Calculations on Mg4SiS6(100) in Cc with r²SCAN yield a surface energy γ of 0.5 J/m². Calculations on La2TiN3(021) in C2/c with r²SCAN yield a surface energy γ of 1.1 J/m². With r²SCAN, we obtain for Mo3Si4(105) in I4/mmm (remark: perhaps lowered by a distortion) a surface energy γ of 1.7 J/m². With r²SCAN, we obtain for Tb3Rh7Si4(112) in C2/m a surface energy γ of 1.6 J/m². With r2SCAN+U, we obtain for CsCrF4(10-11) in P-62m a surface energy γ of 0.5 J/m². Calculations on Fe4CoAl(11-22) in P3m1 with r²SCAN yield a surface energy γ of 2.5 J/m². Calculations on the (001) surface of CoBe3 in I4/mmm with r²SCAN yield a surface energy γ of 2.7 J/m². Calculations on MgCdSe2(112) in P-4m2 with r2SCAN+rVV10 yield a surface energy γ of 0.6 J/m². With r²SCAN, we obtain for the (130) surface of Al2Se3 in Cc a surface energy γ of 0.5 J/m². With r2SCAN+rVV10, we obtain for Cs2TeS4(100) in C2/m a surface energy γ of 0.3 J/m². With r2SCAN+rVV10, we obtain for the (10-1) surface of GeI2Cl2 in C2/c a surface energy γ of 0.1 J/m². Calculations on the (0001) surface of Ca2NI in P63/mmc with r²SCAN (remark: may be polar) yield a surface energy γ of 1.1 J/m².